First-principles data

C (Fd-3m), Mg on C's site next to a vacancy of C, charge +1, spin 3/2, about C2h symmetry, nucleus: C with 4 C at 1.53 to 1.54 Å, 2.41 Å from the atom with the most spin, mean of 4 alike | PBEsol on HSE06 geometries (remark: a state with opposed spins is lower; the ground state is unsure; not a gapped ground state in this method) | isotropic HFCC for ¹³C 7.47 MHz | dipolar part of the ¹³C hyperfine interaction, (A∥ − A_iso)/2 1.72 MHz | Voronoi spin population of the atom 0.036 electrons
4H-SiC (P6_3mc), substitutional mercury impurity at the silicon site, 4H polytype, charge -1, spin 1/2, on the hexagonal site of Si, about C1 symmetry, nucleus: C with 3 Si at 1.84 to 1.85 Å and 1 Hg at 2.22 Å, with the most spin | DD-PBE0 on HSE06 geometries | isotropic HFCC for ¹³C 31.5 MHz | dipolar part of the ¹³C hyperfine interaction, (A∥ − A_iso)/2 35.3 MHz | Voronoi spin population of the atom 0.362 electrons